Computed values

Compound, Space group, System, Theory, Remark, Computed band gap [eV], experimental value
orthorhombic dicobalt carbide, No. 58, -2.25% axial strain in the [100] direction, WC, -, 0.00, -
trigonal Nb2ZrSeTe5, No. 156, -, HSE06+D3(BJ), -, 0.00, -
tetragonal Ta3Ni4, No. 139, +1.6% equibiaxial strain in (110), HSE, -, 0.00, -
tetragonal BaSrFe2O6, No. 123, magnetic ordering: 120° spiral, GGA-PBEsol, -, 0.00, -
Na2BiFeO4, P2/m, -, HSE, -, 1.96, -
Mg3Y3Hg3TlIn2, Imm2, +1.5% shear strain between [010] and [001], HSE, -, 0.00, -
rhombohedral Cd3MgSe4, No. 160, -, DD-PBE0, -, 1.94, -
rutile-type iridium(IV) oxide, -, shear strain of +3.38% between the [100] and [001] directions, HSE, -, 0.00, "unstrained IrO2 (rutile, P42/mnm): band gap = 0 eV (metallic, no gap)"
triclinic C10H10Br2CdN6O2, No. 2, -, GW (G₀W₀@r²SCAN), -, 4.81, -
monoclinic Ca2MoO5, No. 5, -, PBEsol0, -, 5.26, -
cubic V3Ag, No. 221, -, r²SCAN, -, 0.00, -
TlSe-type InGaTe2, -, "uniaxial [100] strain of +3%, laterally clamped", evGW0@r²SCAN, doubtful, 0.55, -
tetragonal AuAlTeSe, No. 99, -, r²SCAN, -, 0.00, -
trigonal TaNbVN3, No. 156, "+1.5% (0001) biaxial strain, out-of-plane dimension fixed", HSE, -, 0.00, -
trigonal Pt2In3, No. 164, -3% axial strain in the [0001] direction, HSE, -, 0.00, -
triclinic C18H10S4, No. 2, external pressure of 4 GPa, DD-RSH-CAM, -, 1.31, -
trigonal Pb5SnS5Te, No. 156, -0.5% equibiaxial strain in (0001), r²SCAN+rVV10, -, 0.16, -
W2HfS2Se4, P3m1, -, DFT-LDA, -, 0.00, -
monoclinic Bi2YInO6, No. 7, "+2.4% (001) biaxial strain, out-of-plane dimension fixed", HSE, -, 4.16, -
tetragonal NaCu2VS4, No. 111, +2.4% axial strain in the [110] direction, TM, -, 0.99, -
trigonal SrPb2Te3, No. 164, -, HSE, -, 1.73, -
tetragonal LiO2Br, No. 138, "+2.4% (001) biaxial strain, out-of-plane dimension fixed", HSE06+D3, -, 3.33, -
cubic Cd3SnTe4, No. 221, shear strain of +2.25% between the [110] and [001] directions, HSE, -, 0.00, -
tetragonal Cs2MnF2Br4, No. 139, using the Cs2MnF2Cl4 cell parameters, PBEsol+DMFT, -, 0.86, -